Simulation summary

dipolar dissociation (DD) channel e⁻ + TeH(SH) → H⁻ + [Te(SH)]⁺ + e⁻ (gas phase) by B2GP-PLYP-D3(BJ)//ωB97X-D3(BJ) (remark: not checked against measurements; a ground state's spin is unsure) => thermochemical threshold energy at 0 K 10.43 eV
second transition state in the aqueous cleavage of the Si-N bond of Si(NHSiH3)2(OH)-NHSiH3 (a cluster model of silicon nitride) by water (helped by NH4⁺), 3 further explicit waters, etchant at 1 mol/L, associative path; at this point: Si-N breaks by ωB97M-V/SMD//B3LYP-D4 => Si-N Wiberg bond order (bond to the leaving group) 0.20, intrinsic atomic orbital charge on the central Si 1.79 e, intrinsic atomic orbital charge on the leaving N -0.98 e
gaseous ScI2, name: scandium diiodide by ωB97M-V//ωB97X-D3(BJ) => Sc 3d share of the orbital emptied by vertical ionization 71 %, share of the orbital emptied by vertical ionization that lies outside the free atoms' occupied shells 29 %, root-mean-square radius of the orbital emptied by vertical ionization 1.1 Å
clean TiN(100), reaction Ru(PhEt)(Et-chd) → Ru(PhEt)* + Et-chd* (Ru(PhEt)(Et-chd) = (1-ethyl-1,4-cyclohexadiene)(ethylbenzene)ruthenium) at a full inhibitor layer of acetylacetone (enol) (bound by Hacac → C5H7O2* + ½ H2; 3.4 per nm²), 1.78 nm² supercell, gas pressure 10 Pa by transition-state theory on r2SCAN+rVV10 (remark: not checked against measurements; a surface atom is drawn up, over an unknown barrier; from a constrained structure, not a true saddle; its electronic state is in doubt; with estimated vibrations) => log10 of the prefactor of the reaction from the adsorbed state in s⁻¹ (250 °C) 13.9, log10 of the rate constant of the reaction from the adsorbed state in s⁻¹ (250 °C) -52.0
bare (0001) face of ruthenium, reaction HfCp(NMe2)3 → Hf(C5H5)(NMe2)2* + NMe2* (HfCp(NMe2)3 = (cyclopentadienyl)tris(dimethylamido)hafnium) at a full inhibitor layer of thiophene (bound by thiophene → C4H4S*; 2.5 per nm²), 1.57 nm² supercell, gas pressure 10 Pa by transition-state theory on r2SCAN+rVV10 (remark: not checked against measurements; with estimated vibrations) => log10 of the prefactor of the reaction from the adsorbed state in s⁻¹ (250 °C) 8.4, log10 of the rate constant of the reaction from the adsorbed state in s⁻¹ (250 °C) -11.8
exit-channel complex of the protolysis Rh(CH<sub>2</sub>CHCH<sub>2</sub>)<sub>3</sub>(g) + HI(g) → Rh(CH<sub>2</sub>CHCH<sub>2</sub>)<sub>2</sub>I(g) + CH<sub>3</sub>CHCH<sub>2</sub>(g), singlet state by ωB97X-D3(BJ) => entropy at 298 K and 1 bar relative to the separated reactants -145.9 J/(mol K), total Hirshfeld charge on the first reactant's atoms 0.30 e
SiMe3(OMe) adsorbed on dried amorphous SiO2, with strained, exposed Si and 1.4 free OH per nm², intact molecule, surface coverage 0.69 nm^-2 by RPA@PBEsol//r2SCAN+rVV10 (remark: not checked against measurements; one small patch, and a learned potential made the glass; the surface is metastable, as it has a lower form) => adsorption energy (negative if bound) -1.34 eV
monoclinic HfO2 (P21/c), Tc on Hf's site, net spin 3 μB at charge 0 and 2 μB at charge -1 by DD-r2SCAN + one-dimensional multiphonon theory with HSE06 coupling (remark: from an extrapolated curve; depends on where the coupling is taken; such values missed their lab check badly, and real capture can be far faster) => direct multiphonon capture cross-section at 300 K (electron capture at charge 0) 3.9e-18 cm²
amorphous In-Ga-Zn oxide (In:Ga:Zn = 2:1:2), In atom (bonded to 5 O at 2.02 to 2.26 Å), defect-free, quenched sample 4 by HSE06 on r2SCAN geometries (remark: such values missed their lab check, which had only other elements; a learned potential made the glass) => quadrupole coupling C_Q of ¹¹⁵In 231 MHz
WF6 adsorbed on W(110), with half a layer of O in threefold hollows (2×1), coverage 0.88 per nm², intact by r2SCAN+rVV10 => deformation energy of the surface 0.50 eV, deformation energy of the adsorbate 2.84 eV, interaction energy of the deformed adsorbate and surface -3.99 eV, nonlocal dispersion term of the adsorption energy -0.53 eV
Ir(111)-(2×2) with 0.25 ML of O in fcc sites, surface Ir atom (bonded to 9 Ir, and to Al of the adsorbate; 1.3 Å below the adsorbate-free surface's top heavy atom) beside reacted AlMe2Cl (split into CH3AlCl (on Ir and O) and CH3 (on O)), areal coverage of 0.98 per square nanometer by r2SCAN ΔSCF on r2SCAN+rVV10 geometries (remark: its lab check passed, but had no case like this; other products may be lower) => core-level Ir 4f7/2 binding energy (from the Fermi level, calibrated to one measured line) 60.43 eV, core-level Ir 4f7/2 binding-energy shift (relative to the substrate's own line) -0.38 eV, initial-state part of the Ir 4f7/2 shift (relative to the substrate's own line) -0.49 eV, final-state (screening) part of the Ir 4f7/2 shift (relative to the substrate's own line) 0.11 eV
a free-standing (100) film of 8 cation layers cut from tetragonal (P42/nmc) Hf0.5Zr0.5O2, indexed on a 3.6 × 3.6 × 5.2 Å cell, Hf and Zr in alternate planes, at -3% biaxial strain, bare by r2SCAN+rVV10 (remark: not checked against measurements; the film left that phase as it relaxed, and what it became depends on the search) => mean cation Bader charge in cation layer 1 (counted from the face with the higher vacuum level) 2.61 e, mean cation Bader charge in cation layer 2 (counted from the face with the higher vacuum level) 2.65 e, mean cation Bader charge in cation layer 3 (counted from the face with the higher vacuum level) 2.68 e, mean cation Bader charge in cation layer 4 (counted from the face with the higher vacuum level) 2.67 e, mean cation Bader charge in cation layer 5 (counted from the face with the higher vacuum level) 2.67 e, mean cation Bader charge in cation layer 6 (counted from the face with the higher vacuum level) 2.68 e
amorphous In-Ga oxide (In:Ga = 2:1), O atom (bonded to 2 In and 2 Ga; to 1 In and 2 Ga without the defect; 2.56 Å from the defect) at an O vacancy holding one H (charge +1; as H on metal; the missing O was bonded to 2 In and 1 Ga; nearest metals In at 2.0 Å, In at 2.1 Å, Ga at 2.8 Å, In at 3.1 Å and Ga at 3.2 Å) by r2SCAN meta-GGA (remark: such values missed their lab check; a learned potential made the glass; includes a lasting rearrangement of the glass) => quadrupole coupling C_Q of ¹⁷O 4.68 MHz, field-gradient asymmetry η 0.23
a-InGaZnO<sub>4</sub> at a low density of 4.75 g/cm³, Zn atom (bonded to 4 O; 3.05 Å from the defect) at interstitial H (charge -1; as a hydroxyl; nearest metals Zn at 2.5 Å, In at 2.6 Å, Zn at 2.6 Å, In at 3.0 Å and Zn at 3.0 Å) by LAK on r2SCAN geometries (remark: such values missed their lab check; a learned potential made the glass; it may ionize in a larger cell; metals trap two of the electrons, and in HSE06 such forms are almost never as stable as charge +1) => quadrupole coupling C_Q of ⁶⁷Zn -22.4 MHz
H-terminated Si(100)-(2×1) (one H per dimer atom), etch step (*O)(*Si)(*SiH)SiF + HF(g) → (*Si)(*SiH)SiF2···*OH (HF adding across the Si-O back bond; O inserted in one of its back bonds), 1.18 nm² surface cell by r2SCAN+rVV10 => zero-point correction to the activation barrier (from the adsorbed state) -0.06 eV, zero-point correction to the transition-state energy (relative to the separated reactants) 0.01 eV, zero-point correction to the adsorption energy before reaction 0.07 eV, zero-point correction to the reaction energy (from the separated reactants to the product) 0.09 eV
surface step MoO<sub>2</sub>Br<sub>2</sub>* + Al* → MoO<sub>2</sub>Br* + AlBr* on the (110) face of molybdenum by optB88-vdW//rev-vdW-DF2 (remark: the same calculation in rev-vdW-DF2 missed its lab check; close to its periodic image, so may depend on the cell's size) => activation barrier from the separately adsorbed reactants 0.88 eV
one Co atom on free-standing monolayer h-BN with a single N vacancy, at the transition state for passing through by r2SCAN+rVV10 => height above the sheet's mid-plane -0.27 Å, Bader charge of Co -0.89 e, Hirshfeld moment of Co 0.00 μB, net spin moment 0 μB, shortest Co-B distance 1.73 Å, deformation energy of the sheet 3.11 eV
SeHI → SeI + H (gas phase) by PBE0-D3(BJ)//ωB97X-D3(BJ) (remark: not checked against measurements) => bond dissociation energy at 0 K 2.84 eV
bare (111) face of copper, reaction Ru(EtCp)2 → Ru(EtCp)* + EtCp* (Ru(EtCp)2 = bis(ethylcyclopentadienyl)ruthenium) at a full inhibitor layer of CF3COOH (bound by CF3COOH → C2O2F3* + ½ H2; 6.1 per nm²), less one molecule per cell,, 1.48 nm² supercell, gas pressure 10 Pa by transition-state theory on r2SCAN+rVV10 (remark: not checked against measurements; a surface atom is drawn up, over an unknown barrier; from a constrained structure, not a true saddle; the adsorbed precursor is ionized, so this holds only at about one per cell; the final products' energy is unknown; the inhibitors move aside, over an unknown barrier; with estimated vibrations) => log10 of the net rate per site in s⁻¹, ignoring competing reactions (150 °C) -41.9, log10 of the net rate per site in s⁻¹, ignoring competing reactions (250 °C) -34.0, log10 of the net rate per site in s⁻¹, ignoring competing reactions (350 °C) -28.6
the third transition state in the aqueous cleavage of the Si-Ge bond of SiH2(GeH3)-GeH3 (a cluster model of SiGe) by water, 3 further explicit waters, in pure water, associative path; at this point: 2 H transfers by B3LYP-D4/C-PCM => Si-Ge distance (bond to the leaving group) 4.095 Å, magnitude of the imaginary frequency 1264 cm-1
stack of SiO2 on Si(001) (model 4), interface #1 by r2SCAN meta-GGA (remark: one small model of the interface; the same calculation in HSE06 missed its lab check) => valence band offset (VBM of Si less that of amorphous SiO2) 2.80 eV, conduction band offset (CBM of amorphous SiO2 less that of Si) 2.81 eV
N_O defect in amorphous In<sub>2</sub>O<sub>3</sub>, at an O site with original In–O bond lengths of 2.12, 2.13, 2.26 and 2.36 Å by DD-PBE0 (remark: a learned potential made the glass; not checked against measurements, and a related check on crystals missed; one site in one model) => transition level below conduction band (+1/-1) 0.76 eV, transition level above valence band (+1/-1) 1.74 eV
gaseous Si(NiPr2)⁻, triplet, anion of: (diisopropylamido)silicon by PBE0-D3(BJ)//ωB97X-D3(BJ) (remark: the singlet is spin-contaminated, so the true gap may differ much; a ground state's spin is unsure; more diffuse functions might bind the anion more) => electronic energy of the singlet relative to the triplet 0.06 eV
isolated neutral Na–Rb diatomic system, pair energy minus the sum of the isolated-atom energies, lowest state found by scalar-relativistic MP2 (remark: not checked against measurements) => interaction energy (1.8 Å apart) 5.079 eV, interaction energy (2 Å apart) 2.653 eV, interaction energy (2.2 Å apart) 1.411 eV, interaction energy (2.4 Å apart) 0.708 eV, interaction energy (2.6 Å apart) 0.265 eV, interaction energy (2.8 Å apart) -0.032 eV